formula & space group & system & theory & remark & result \\
\hline
SrAg3Ga2 & C2/m & - & r²SCAN & - & lattice parameter a 16.55 Å; lattice constant b 4.348 Å; cell length c 7.906 Å; crystal density 7.123 g/cm3; ⟨dNN⟩ 2.719 Å; β (conventional cell) 115.5 degrees \\
BaPbHfNbO6 & F-43m & - & DFT-LDA & doubtful: it includes the strain energy of another functional's geometry & E_form -3.0 eV atom⁻¹ \\
Co2GaGe2 (0001) & P-3m1 & film thickness 4.7 Å & PBEsol+DMFT & - & computed energy band gap 0.0 eV \\
GaAlPAs (11-20) & P3m1 & film thickness 3.9 Å & GGA-PBEsol & - & specific surface energy 0.7 J/m^2 \\
Cu2HgIn2S5 (010) & Cm & film thickness 5.9 Å & r2SCAN+rVV10 & - & ionization potential (IP) 4.9 eV \\
Sc4Ir3 (0001) & R-3m & film thickness 7.3 Å & HSE12s & doubtful: it includes the strain energy of another functional's geometry & specific surface energy 1.2 J/m^2 \\
FrNaH2 & P4/nmm & - & HSE & - & average volume per atom 24 Å³ per atom \\
HfTi2Se6 & P-31c & - & r2SCAN+D3(BJ) & - & lattice parameter a 6.260 Å; cell length c 12.16 Å; crystal density 6.020 g/cm3; ⟨dNN⟩ 2.571 Å; average distance from Se to its 3 nearest neighbors 2.588 Å \\
Y3Pd3ZnCd2 & Amm2 & - & optPBE-vdW & - & density of states within about 0.4 eV of the Fermi energy 0.673 states/eV per atom \\
Sc3CoZn2 & P4/mmm & (110) surface, 9.0 Å film & r²SCAN & - & specific surface energy 1.5 J/m^2 \\
CrIr2 & P-62m & neutral V_{Ir} defect (12-fold site), cell size N_atoms = 27 & r2SCAN+rVV10 & - & density of states within about 0.4 eV of the Fermi energy 0.931 states/eV per atom \\
PdAu12Ag3 & P4/mmm & - & HSE12s & - & density of states within about 0.4 eV of the Fermi energy 0.248 states/eV per atom \\